First-principles data

Pnma La2TiO5(100) on P-4m2 Ga2AsP(100) [zincblende (110)], fit 2 | r2SCAN+rVV10 | work of separation per unit area 1.67 J m-2 | minimum distance across the interface d_min 1.88 Å | interface dipole potential -2.01 eV